Computed values

Within r2SCAN+rVV10, a surface O atom (bonded to Ga, and to Si of the adsorbate; 0.5 Å above the adsorbate-free surface's top heavy atom) beside the adsorbed product of the step O-Si(SiCl3)Cl2* + H2O → O-Si(SiCl3)Cl(OH)* + HCl (earlier: Si2Cl6 binds at O-H and loses Cl as HCl; SiCl3 = trichlorosilyl) on amorphous InGaZnO₄ with a surface OH density of 6.9 nm⁻² (θ = 0.86 nm⁻²) (remark: one small patch, and a learned potential made the glass; the surface is metastable, as it has a lower form; the product may have lower forms) is found to have an O-Ga bond distance of 1.80 Å and an O–Si bond length to the adsorbate of 1.60 Å.